optB88-vdW on rev-vdW-DF2 geometries gives an ordered monolayer of the sulfonic acid C10H5F17O3S (R-SO3H → RSO3* + H*, R = 1H,1H,2H,2H-perfluorodecyl, H* on a surface anion) on bare anatase TiO2(101) (2.07 molecules per nm², 2 per cell) (remark: not checked against measurements) a per-molecule reaction energy ΔE_r (from the uncoated surface and gaseous reactant, ΔE_r < 0 favorable) of -2.96 eV. rev-vdW-DF2 predicts that an ordered monolayer of the carboxylic acid C13H26O2 (R-COOH → RCOO* + ½ H2, R = dodecyl) on clean Ru(10-10) (3.49 molecules per nm², 2 per cell) (remark: not checked against measurements) has a per-molecule reaction energy ΔE_r (from the uncoated surface and gaseous reactant, ΔE_r < 0 favorable) of -2.72 eV, a reaction energy per unit area relative to the uncoated surface and gas-phase molecules (negative = favorable) of -9.5 eV/nm² and a work function of the surface without the monolayer of 5.03 eV.